When BaSrPbTiO6 (I-4) is calculated with r²SCAN, the volume is 13.7 Å³ per atom.